Calculated properties

bare molybdenum(110) versus amorphous TiO2, OH coverage 4.1 nm⁻², initial uptake of MoOF4 with no inhibitor, 10 Pa precursor partial pressure by transition-state theory on optB88-vdW//r²SCAN+rVV10 (no better than guessing on published processes) (remark: r2SCAN+rVV10 missed its lab check on sticking probabilities; first steps on ideal surfaces, not a film's selectivity; one patch of a glass that a learned potential made; this approach missed its lab check on selectivity; uptake on Mo(110) may be too high) → log10[uptake rate on Mo(110) / uptake rate on TiO2] at 250 °C 0.1, log10[uptake rate on Mo(110) / uptake rate on TiO2] at 400 °C 0.6, log10[uptake rate on Mo(110) / uptake rate on TiO2] at 550 °C 1.3
Ge substituting for one Si atom in the outermost atomic layer of Si-terminated IrSi(011), lattice parameters b < a < c by r²SCAN+rVV10 on rescaled rev-vdW-DF2 geometries (remark: the same calculation in rev-vdW-DF2 missed its lab check on pure metals) → formation energy of substitutional Ge on the Si site (referenced to the elemental solids) 0.34 eV, segregation energy ΔE_seg referenced to a like site 4.5 Å beneath the surface (negative values favour this site) -0.51 eV
clean Ge/Si(001)-(2×1) surface with three Ge layers on top, reaction Ge2H6(g) → GeH3* + GeH3* (dissociative adsorption; the two halves go to facing atoms of two dimer rows) at whichever two nearby dimer atoms give the lowest path (bare Ge and bare Ge), surface supercell of 2.36 nm² by r²SCAN+rVV10 → zero-point energy correction to the activation energy from the adsorbed state 0.02 eV, ZPE correction to the apparent activation barrier, measured from the separated reactants 0.01 eV, ZPE correction to the adsorption energy of the unreacted adsorbed state -0.01 eV, zero-point vibrational energy (ZPVE) correction to the reaction energy of the product relative to the separated reactants 0.03 eV
Sc-substituted polar orthorhombic Hf0.75Zr0.25O2 with Sc on 6.25% of cation sites and 1.56% of the O sites vacant to compensate it, no applied stress, random alloy modelled by one Hf23Zr7Sc2O63 SQS, single-domain, axis convention: 1 the longest axis, 3 parallel to P on the fluorite-referenced branch by LDA (remark: not checked against measurements) → C11 409 GPa, C22 402 GPa, C33 397 GPa, C23 138 GPa, C13 134 GPa, C12 167 GPa
Gd-substituted polar orthorhombic Hf0.5Zr0.5O2 with Gd on 6.25% of cation sites and 1.56% of the O sites vacant to compensate it, (111)-oriented film, ε = +3% (biaxial), one Hf15Zr15Gd2O63 special quasirandom structure, monodomain, x1 along the long cell axis, x3 along P referenced to fluorite by PBEsol (remark: not checked against measurements) → C44 67 GPa, C55 20 GPa, C66 65 GPa
hexafluorobutadiene adsorbed on bare Rh(111), coverage 1.01 per nm², intact by vdW-DF2 → shortest adsorbate–surface C–Rh distance 2.08 Å
disordered RuO2 layer on Ru(0001), with 3.8 OH per nm² (a model of ruthenium's native oxide), acetic acid adsorbed, 1.57 nm² cell by optB88-vdW//r²SCAN+rVV10 (remark: not checked against measurements; its electronic state is in doubt; one patch of a glass that a learned potential made) → molecular adsorption energy (negative if bound) -1.36 eV
RuAl (Pm-3m, cubic), substitutional Mo impurity at the Al site (Mo(Al)) by RPBE on r²SCAN geometries (remark: not checked against measurements) → Mo impurity formation energy, referenced to bulk Mo and bulk Al 0.62 eV
H2S on the diamond (100) (2×1) reconstructed surface with each dimer atom capped by one H, associative (non-dissociative) adsorption at 0.99 nm⁻² by rev-vdW-DF2//r²SCAN+rVV10 (remark: not checked against measurements) → energy of adsorption, negative when adsorption is favorable -0.14 eV
a-InGaZnO4 (cooling rate 270 K/ps), O atom (of a hydroxyl; neighbours Ga at 1.96 Å (which has 5 O), Ga at 1.99 Å (5 O); H at 0.982 Å; 0.98 Å from the defect) at interstitial H (charge -1; as a hydroxyl; nearest metals Ga at 2.6 Å, Zn at 2.6 Å, Ga at 2.7 Å, Zn at 2.7 Å and In at 3.0 Å) by r2SCAN (remark: not checked against measurements; a learned potential made the glass; it may ionize in a larger cell; metals trap two of the electrons, and in HSE06 such forms are almost never as stable as charge +1; includes a lasting rearrangement of the glass; without the cell's charged background, about 0.2 eV higher per unit of positive charge; with the core hole its sign may differ) → initial-state O 1s core-level binding energy shift relative to the O average in the defect-free film 0.40 eV, initial-state contribution to the O 1s binding energy shift, referenced to the same atom with no defect present 0.44 eV
hydroxylated monoclinic HfO2(001) with a bridging OH coverage of 7.6 per nm², in which 7.6 OH per nm² have been replaced by F, reaction OH(surface) + HF(g) → F(surface) + H2O(g), cell area 1.05 nm² by RPBE//r²SCAN+rVV10 (remark: not checked against measurements) → integral reaction energy at this coverage, averaged from zero coverage -0.49 eV, ΔE_r averaged over the coverage interval starting at 5.7 nm⁻² and ending at this coverage -0.45 eV
single adsorbed Cu atom on Cu(111) surface-alloyed with In to 25% of the top layer by RPBE (remark: not checked against measurements; the added element's arrangement is assumed) → hopping barrier along the easiest diffusion direction 0.398 eV, surface exchange barrier 0.700 eV
In-O bond breaking by H2O in the water-solvated InF2(H2O)-OIn(OH)2(H2O) cluster model of In2O3, pure-water hydrolysis, 3 explicit water molecules added by ωB97M-V/SMD//B3LYP-D4 (remark: this method missed its lab check; includes the metal's uptake of water; the metal may hold too few waters; forms with a further bridge, which can be much lower, were left out) → G_rel of the reactant complex (RC) at 25 °C, with the infinitely separated reactants set to zero -58.1 kJ/mol, relative Gibbs free energy of the In–O cleavage TS at 25 °C (separated reactants = 0) -5.6 kJ/mol, G_rel of the product complex (25 °C, reference: infinitely separated reactants) -35.4 kJ/mol
MgIn3 (Pm-3m), r2SCAN structure by HSE06 + Boltzmann transport with a constant mean free path (remark: not checked against measurements) → orbital MR (B ⊥ I, Bλ = 100 T nm, three-axis average) 1.8 %, orbital MR (B ⊥ I, Bλ = 1000 T nm, three-axis average) 43 %, longitudinal orbital magnetoresistance Δρ/ρ at Bℓ = 100 T nm, averaged over three axes 0.81 %, longitudinal orbital magnetoresistance Δρ/ρ at Bℓ = 1000 T nm, averaged over three axes 14 %
hydroxylated α-Al2O3(0001), with 15.3 bridging OH per nm², band of the Al-O stretch of OH bonded to two Al (2 modes per cell) at the reacting site before the step O-H* + O-MoF5* → (O)2MoF4* + HF (earlier: MoF6 binds at O-H and loses F as HF), 1.4 nm² cell by rev-vdW-DF2 (remark: not checked against measurements; less sure, as it couples to atoms that were held) → infrared intensity I_⊥ (per cell, field perpendicular to the surface plane) 4.1 km/mol
cation-codoped polar orthorhombic ZrO2 containing Gd (3.12% of cation sites) and Ta (3.12% of cation sites), no applied stress, one quasirandom Zr30GdTaO64 supercell, single-domain homogeneous reversal by way of the T phase (P4_2/nmc) by LDA (remark: the same calculation in r2SCAN+rVV10 missed its lab check; real films switch at far lower fields) → intrinsic switching field from the maximum slope of the energy path, forward 10.4 MV/cm, intrinsic E_c from the steepest slope of the path (backward) 10.6 MV/cm
CHCH(O)CHC adsorbed on the Ir(111) surface by rev-vdW-DF2 (remark: this method missed its lab check) → formation energy w.r.t. CH4(g) + H2O(g) + H2(g) 4.76 eV
clean Mo(110), O atom (in CO; bonded to C, and to 2 Mo of the surface) of the adsorbed product of the step Ru(dmbd)(CO)3 → Ru(dmbd)(CO)2* + CO* (dmbd = 2,3-dimethylbutadiene), adsorbate coverage of 0.89 per nm² by RPBE ΔSCF on r²SCAN+rVV10 geometries (remark: not checked against measurements; the product may have lower forms) → ΔBE(O 1s) vs. O bonded to C in Ru(dmbd)(CO)3(g) (adsorbate-free surface work function added) -2.93 eV
SiHMe3 adsorbed on bare anatase TiO2(101), coverage 0.86 per nm², intact by RPBE-D3//r²SCAN+rVV10 (remark: not checked against measurements) → energy of adsorption, negative when adsorption is favorable -0.72 eV
reactant complex of the gas-phase protolysis Rh(acac)3 + CH3OH → Rh(CH3O)(acac)2 + Hacac, singlet; Hacac: acetylacetone (enol), acac: acetylacetonate by ωB97M-V//ωB97X-D3(BJ) (remark: not checked against measurements) → enthalpy change from the free reactants at 298 K -37.8 kJ/mol
3R-MoS2 (R3m), B on Mo's site by G0W0 from r²SCAN + r²SCAN+rVV10 relaxation energies (remark: not converged with the cell's size; not checked against measurements) → E(-1/-2) - E_VBM 1.04 eV
gaseous SiH2(OEt)2, name: diethoxysilane by ωB97M-V without VV10//ωB97X-D3(BJ) (remark: not checked against measurements) → isotropic static electronic polarizability 12.6 Å^3
Te(SiH3)2(g) dissociating to Te(SiH3)(g) and SiH3(g) by CCSD(T)//ωB97X-D3(BJ) (remark: not checked against measurements) → D_0 2.65 eV
anatase-phase TiO2 in which 1 Mg and 2 Sb replace Ti atoms in a cell of 8 formula units, lowest-energy arrangement identified, zero stress, space group P2, ideal anatase setting with a ≤ b, monodomain, clamped (constant-strain) response at 0 K by LDA (remark: the same calculation in r2SCAN+rVV10 missed its lab check) → isotropic average of the static dielectric tensor 23.5, a-axis static dielectric constant 27.1, b-axis static dielectric constant 27.1, static permittivity ε_c 16.3